Calculated properties

Calculations on KNi₃TeO₈ [R3̄] with r2SCAN+U yield a V/N of 14.7 Å³/atom.
With r²SCAN, we obtain for Be₂SiON₂ [Cmc2₁] a mass density of 3.17 g/cm³, an energy above the convex hull of competing phases of 28 meV per atom and an E_coh per atom of 6.01 eV per atom.